Calculated properties

According to PBEsol, Ba3SrO4 [Cmmm] has a bulk modulus B of 81 GPa.
According to PET-OMat-S (machine-learned potential), Co8ZnCdSi6 [R3] has a bulk modulus B of 182 GPa.